First-principles data

Z-phase NbCrN, under +3% shear between [100] and [001] by SevenNet-0 (machine-learned potential) (remark: without LO-TO splitting) → top zone-centre optical mode 503 cm⁻¹
V$_4$GeTe$_8$ [#216] by r²SCAN (remark: doubtful; without LO-TO splitting) → top zone-centre optical mode 244 cm⁻¹
TiTaAl$_2$ [#47] by PET-OMAD-S (machine-learned potential) (remark: without LO-TO splitting) → top zone-centre optical mode 327 cm⁻¹
Mg2ScAl3O8 [Cm] by GGA-PBEsol (remark: without LO-TO splitting) → top zone-centre optical mode 768 cm⁻¹
TlScF$_6$ [#148], at 15 GPa by HSE (remark: without LO-TO splitting) → top zone-centre optical mode 625 cm⁻¹
Y$_2$AsO$_2$ [#139] by GGA-PBEsol (remark: without LO-TO splitting) → top zone-centre optical mode 567 cm⁻¹
CaIrCuZn [#160] by HSE (remark: without LO-TO splitting) → top zone-centre optical mode 236 cm⁻¹
TeAsCl [#186], +2.4% [1$\bar{1}$00] uniaxial strain by PET-MAD-S 1.6+D3(BJ) (machine-learned potential) (remark: without LO-TO splitting) → top zone-centre optical mode 268 cm⁻¹
VCrNi$_8$ [#83], (001) biaxial strain, ε = -2.4% by r²SCAN (remark: without LO-TO splitting) → top zone-centre optical mode 294 cm⁻¹
ScAl$_5$N$_6$ [#156], (0001) biaxial strain, ε = +3% by r²SCAN (remark: without LO-TO splitting) → top zone-centre optical mode 836 cm⁻¹
Ag$_2$HgGeS$_3$Te [#8], (001) biaxial strain, ε = +3% by GGA-PBEsol (remark: without LO-TO splitting) → top zone-centre optical mode 345 cm⁻¹
ScHOSe [P21/m], on the lattice of YHOSe by GGA-PBEsol (remark: without LO-TO splitting) → top zone-centre optical mode 3449 cm⁻¹
BaPbTe$_2$ [#166] by GGA-PBEsol (remark: without LO-TO splitting) → top zone-centre optical mode 104 cm⁻¹
Ti$_2$Mg [#63], constrained to the Ti$_2$In lattice by PET-MAD-S 1.6 (machine-learned potential) (remark: without LO-TO splitting) → top zone-centre optical mode 322 cm⁻¹
TaAu$_2$Al [#194] by EAM (force field) (remark: doubtful: it relaxed to a cell whose proportions differ from the given one's by over 8%; without LO-TO splitting) → top zone-centre optical mode 254 cm⁻¹
KCdP [#194] by r²SCAN (remark: without LO-TO splitting) → top zone-centre optical mode 276 cm⁻¹